{"formula": "LiAcSbH", "sg": "P3m1, no. 156", "xc": "HSE06", "calculated largest Eg near the Fermi energy [eV]": 1.969, "calculated energy gap between occupied and unoccupied states [eV]": 1.969}
{"formula": "In2TeS", "sg": "Pmn21, no. 31", "xc": "PBEsol", "unit cell dimension a [Å]": 4.194, "length of lattice vector b [Å]": 4.688, "lattice parameter c [Å]": 11.13, "calculated density [g/cc]": 5.906, "avg. NN distance rNN [Å]": 2.628, "smallest interatomic separation [Å]": 2.540}
{"formula": "InAl5As6", "sg": "C2, no. 5", "case": "(100) facet, 6.1 Å thick", "xc": "HSE06", "calculated minimum vertical band gap [eV]": 1.109}
{"formula": "Zr2Ti2CrN5", "sg": "R3m, no. 160", "case": "neutral missing Ti atom (site 1 of 2), 40-atom simulation cell", "xc": "HSE06", "total spin magnetic moment of the cell [μ_B]": 10.7, "largest atomic spin magnetic moment [μ_B]": 2.591}
{"formula": "ZrAu6Ag", "sg": "C2/m, no. 12", "case": "neutral missing Au atom (next to 2 Ag, 8 Au and 2 Zr), 32-atom simulation cell", "xc": "r²SCAN+SOC", "DOS near EF (about ±0.4 eV) [states/eV per atom]": 0.400}
{"formula": "ZnCd5B2P2O14", "sg": "P1", "xc": "SevenNet-l3i5 (machine-learned potential)", "V/N [Å3/atom]": 13.5}
{"formula": "Ba2IrCuO6", "sg": "I4/m", "xc": "PBEsol", "calculated energy band gap [eV]": 0.00}
{"formula": "MoAl2", "sg": "Cmcm, no. 63", "case": "(001) facet, 9.2 Å thick", "xc": "r²SCAN+D3(BJ)", "electron work function [eV]": 4.32}
{"formula": "Li2MgCdAs2", "sg": "P-4m2, no. 115", "xc": "PBEsol", "c44 [GPa]": 36.86, "Poisson's ratio from the Hill-averaged bulk and shear moduli": 0.221, "polycrystalline longitudinal elastic wave velocity vl [km/s]": 4.813, "transverse sound velocity vt of the polycrystalline aggregate [km/s]": 2.881, "Debye characteristic temperature from elastic data [K]": 350.8}
{"formula": "Sc3GaN", "sg": "Pm-3m, no. 221", "case": "neutral missing N atom, 35-atom supercell, referenced to the pure elements", "xc": "r²SCAN+SOC", "remark": "doubtful: it includes the strain energy of another functional's geometry", "formation energy [eV]": 5.46}
{"formula": "Zr2TaSe5Te", "sg": "Cm", "xc": "HSE06+D3(BJ)", "calculated energy band gap [eV]": 0.00}
{"formula": "Ge2HfTiO6", "sg": "R3m, no. 160", "case": "neutral missing O atom (site 1 of 2), 40-atom supercell, referenced to the pure elements", "xc": "MACE-MPA-0 (machine-learned potential)", "formation energy [eV]": 4.87}